DFT results

Crystal	Symmetry	Case	Method	Result
Ni3Al2Si	No. 123	-	PBEsol+DMFT	largest screened d-shell local moment in the paramagnetic phase 0.027 μ_B; maximum equal-time d-shell moment 0.936 μ_B; effective mass enhancement 1.120
WC-type niobium mononitride	No. 187	(10-10) biaxial strain, ε = -1%	PBEsol+DMFT	largest screened d-shell local moment in the paramagnetic phase 0.059 μ_B; maximum equal-time d-shell moment 1.565 μ_B; effective mass enhancement 1.068
Ta4CoGe	No. 97	-	PBEsol+DMFT	largest screened d-shell local moment in the paramagnetic phase 0.185 μ_B; maximum equal-time d-shell moment 1.478 μ_B; effective mass enhancement 1.085
Al2CrN3	No. 12	keeping the Sc2CrN3 lattice	PBEsol+DMFT	largest screened d-shell local moment in the paramagnetic phase 2.979 μ_B; maximum equal-time d-shell moment 3.158 μ_B